Computed values

crystal	symmetry	case	theory	result
Sr2CaAlWN5	P1	-	r2SCAN meta-GGA	magnetic moment 0.00 Bohr magnetons per atom
Fr<sub>2</sub>RbScF<sub>6</sub>	#225	-	r2SCAN meta-GGA	rigidity modulus 16 GPa; elastic modulus 41 GPa
BaSiBi<sub>2</sub>	#4	-	r2SCAN meta-GGA	volumetric mass density 7.04 g/cc; E<sub>hull</sub> (compound itself excluded from the hull) 64 meV/atom; atomisation energy per atom 3.35 eV/atom; Fermi-level density of states 0.14 per eV per atom
Cu<sub>2</sub>Ga	#139	no spin	r2SCAN meta-GGA	volumetric mass density 8.71 g/cc; atomisation energy per atom 3.61 eV/atom; Fermi-level density of states 0.23 per eV per atom
ScFe<sub>4</sub>Ga<sub>8</sub>	#139	(111) face	r2SCAN meta-GGA	surface energy 1.28 J m-2
Sc<sub>4</sub>CS<sub>3</sub>	#13	-	r2SCAN meta-GGA	volumetric mass density 3.60 g/cc; E<sub>hull</sub> (compound itself excluded from the hull) 0 meV/atom; Fermi-level density of states 0.34 per eV per atom
Li<sub>4</sub>NbO<sub>5</sub>	#2	-	HSE06 hybrid DFT	calculated smallest direct gap 2.06 eV; volumetric mass density 3.56 g/cc; E<sub>hull</sub> (compound itself excluded from the hull) 125 meV/atom
MgGa<sub>2</sub>SnO<sub>6</sub>	#33	-	r2SCAN meta-GGA	volumetric mass density 5.75 g/cc; atomisation energy per atom 4.97 eV/atom
CaScCF	#129	-	r2SCAN meta-GGA	volume 18.8 A^3/atom
MnIrGa	#194	-	r2SCAN meta-GGA	volumetric mass density 12.19 g/cc; E<sub>hull</sub> (compound itself excluded from the hull) 23 meV/atom; atomisation energy per atom 4.84 eV/atom; Fermi-level density of states 0.41 per eV per atom
TiSn<sub>2</sub>O<sub>4</sub>	#135	-	r2SCAN meta-GGA	volumetric mass density 5.38 g/cc; E<sub>hull</sub> (compound itself excluded from the hull) 23 meV/atom; atomisation energy per atom 5.43 eV/atom
V<sub>2</sub>AgAl	#129	-	r2SCAN meta-GGA	volumetric mass density 6.52 g/cc; atomisation energy per atom 4.15 eV/atom; Fermi-level density of states 0.12 per eV per atom